First-principles data

With GGA-PBEsol, we obtain for a sheet of VWSe4 (+2% biaxial strain in its plane) an electron work function of 5.43 eV.
Calculations on an isolated sheet of niobium disulfide (at the lattice parameters of NbSe$_{2}$) with WC yield an electron work function of 6.24 eV.
With GGA-PBEsol, we obtain for an isolated sheet of nickel(II) telluride (at the lattice parameters of CuTe) an electron work function of 4.44 eV.
With GGA-PBE, we obtain for an isolated sheet of tungsten diselenide an electron work function of 4.94 eV.
Calculations on an isolated sheet of cupric oxide with GGA-PBEsol yield an electron work function of 4.99 eV.
Calculations on an isolated sheet of SnCuO$_{2}$ with GGA-PBEsol (remark: doubtful) yield an electron work function of 5.36 eV.
Calculations on a sheet of ZrTiTe4 (-1.2% biaxial strain in its plane) with GGA-PBE yield an electron work function of 4.87 eV.
With GGA-PBE, we obtain for an isolated sheet of tantalum diselenide (isotropic in-plane strain of +1.2%) an electron work function of 5.43 eV.
With GGA-PBEsol, we obtain for an isolated sheet of MoReS$_{4}$ an electron work function of 4.52 eV.
With GGA-PBEsol, we obtain for an isolated sheet of SnNb$_{2}$Se$_{6}$ an electron work function of 5.19 eV.
With HSE, we obtain for an isolated sheet of ZrMoP$_{2}$Cl$_{2}$ (remark: doubtful: this k-mesh is coarse for a metal) an electron work function of 5.16 eV.
With WC, we obtain for an isolated sheet of zirconium pentatelluride (isotropic in-plane strain of +2.4%) (remark: doubtful) an electron work function of 4.58 eV.
Calculations on a sheet of HfZrSe2Te2 (+1.2% biaxial strain in its plane) with DFT-LDA (remark: doubtful) yield an electron work function of 5.01 eV.
With GGA-PBE, we obtain for an isolated sheet of HfZrSn$_{2}$Se$_{8}$ (+2.4% in-plane uniaxial strain perpendicular to the shortest lattice vector) (remark: doubtful) an electron work function of 5.73 eV.
With DFT-LDA, we obtain for a sheet of VNi3Te8 (+2.25% biaxial strain in its plane) an electron work function of 4.79 eV.
Calculations on an isolated sheet of Ta$_{2}$GeO$_{2}$ with optB88-vdW yield an electron work function of 5.18 eV.